Calculated properties

* [Ge(C₆H₄O₂)₂(OH)(H₂O)]⁻ anion in water, octahedral, singlet, ligand bound by 4 phenolic O; ligand, in any protonation state: catecholate: ωB97M-V/SMD//B3LYP-D4 with no outer waters Ge IAO atomic charge 1.67 e, mean intrinsic atomic orbital charge per catecholate ligand -1.17 e, IAO fragment charge of the hydroxido ligand -0.52 e, net IAO charge on the coordinated water molecule 0.19 e, IAO partial charge of the most positively charged hydrogen atom 0.437 e